Simulation summary

## LaAgGa2 (Cmcm)
r²SCAN results
unscreened free-carrier plasma energy ħω_p: 3.29 eV
smallest eigenvalue of the unscreened plasma frequency tensor: 2.72 eV
ħω of the lowest plasmon: 12.45 eV
α<sub>s</sub> (opaque sample): 42 %
daylight transmission at 10 nm thickness: 19 %
spectral extent of optical hyperbolicity: 0.00 eV

## C9H10Cl2N2 (P-1)
r2SCAN+rVV10 results
calculated direct band gap: 2.49 eV

## BaCa3Ni (Pm-3m)
r²SCAN results
interband imaginary permittivity ε″ at 3 eV: 4.2
interband imaginary permittivity ε″ at 5 eV: 1.9

## Zn<sub>8</sub>AgLa<sub>3</sub> (R3m)
r²SCAN results
unscreened free-carrier plasma energy ħω_p: 3.13 eV
smallest eigenvalue of the unscreened plasma frequency tensor: 2.89 eV
ħω of the lowest plasmon: 11.73 eV
−Re(ε)/Im(ε) at a wavelength of 633 nm: 0.50
α<sub>s</sub> (opaque sample): 31 %
daylight transmission at 10 nm thickness: 20 %

## FeNa<sub>4</sub>Cl<sub>6</sub>F (F-43m)
HSE06 results
calculated direct band gap: 3.22 eV

## AcO<sub>2</sub>H<sub>2</sub>Cl (Pnma)
r2SCAN shifted to the HSE06 gap results
refractive index n (λ → ∞): 1.77
ion-clamped dielectric constant: 3.15
index of refraction n for 589 nm light: 1.80
double refraction at long wavelengths: 0.013
refractive-index anisotropy at 589 nm: 0.014
Abbe number V<sub>d</sub>: 54

## Fe<sub>7</sub>Ti<sub>5</sub> (P-3m1)
r²SCAN results
3d-projected electron count per Ti site in the occupied bands: 2.9
normalized first moment of the occupied Ti 3d projected density of states about E<sub>F</sub>: -1.91 eV
3d-projected electron count per Fe site in the occupied bands: 6.8
normalized first moment of the occupied Fe 3d projected density of states about E<sub>F</sub>: -2.63 eV

## Au<sub>6</sub>AgCuBa<sub>2</sub> (C2/m)
r²SCAN results
average Bader volume of Ba: 27.2 Å3
average Bader volume of Cu: 14.5 Å3
average Bader volume of Ag: 21.3 Å3
average Bader volume of Au: 25.8 Å3

## MoVTiO<sub>6</sub> (P4<sub>2</sub>nm)
HSE06 results
calculated direct band gap: 1.72 eV

## YLiP<sub>4</sub>O<sub>12</sub> (C2/c)
r²SCAN results
calculated direct band gap: 6.97 eV

## La4Ni3O10 (Cmce)
r2SCAN+U results
degree of transport spin polarisation: 100 %

## KU2(PO4)3 (R-3c)
r2SCAN+U shifted to the HSE06 gap results
refractive index n (λ → ∞): 1.63
ion-clamped dielectric constant: 2.64
index of refraction n for 589 nm light: 1.65
double refraction at long wavelengths: 0.019
refractive-index anisotropy at 589 nm: 0.020
Abbe number V<sub>d</sub>: 45